Simulation summary

r2SCAN gives tetragonal As5 Ba2 Cu4 Ru2 (I4/mmm) a ρ of 7.09 g cm⁻³, a decomposition energy (negative if stable) of 42 meV atom⁻¹, an E<sub>coh</sub> per atom of 4.13 eV/atom and a N(E<sub>F</sub>) of 0.47 per eV per atom. r2SCAN gives monoclinic Cd2 O6 Sc1 Ta1 (P2<sub>1</sub>/c) a ρ of 7.59 g cm⁻³, a decomposition energy (negative if stable) of -4 meV atom⁻¹ and an E<sub>coh</sub> per atom of 5.71 eV/atom. r2SCAN gives rhombohedral B3 H1 N1 Sc3 (R-3m) a ρ of 3.74 g cm⁻³, a decomposition energy (negative if stable) of 20 meV atom⁻¹, an E<sub>coh</sub> per atom of 5.88 eV/atom and a N(E<sub>F</sub>) of 0.27 per eV per atom. r2SCAN gives rhombohedral Ca1 S2 Sc1 (R-3m) a ρ of 3.10 g cm⁻³, a decomposition energy (negative if stable) of 47 meV atom⁻¹, an E<sub>coh</sub> per atom of 5.25 eV/atom and a N(E<sub>F</sub>) of 0.42 per eV per atom. r2SCAN predicts that K24Mo11O45 (P1) has a ρ of 2.97 g cm⁻³, a decomposition energy (negative if stable) of 33 meV atom⁻¹ and an E<sub>coh</sub> per atom of 4.85 eV/atom. r2SCANh gives Cu14Hg6In14BPS34 (P1) a ρ of 5.31 g cm⁻³. r2SCAN gives orthorhombic B1 N1 Ti2 (Pmma) a ρ of 4.88 g cm⁻³, a decomposition energy (negative if stable) of 32 meV atom⁻¹, an E<sub>coh</sub> per atom of 6.52 eV/atom and a N(E<sub>F</sub>) of 0.31 per eV per atom. r2SCAN gives monoclinic H10 Mg1 Rb2 Si2 Zn2 (C2/m) a ρ of 2.36 g cm⁻³, a decomposition energy (negative if stable) of 31 meV atom⁻¹ and an E<sub>coh</sub> per atom of 2.44 eV/atom.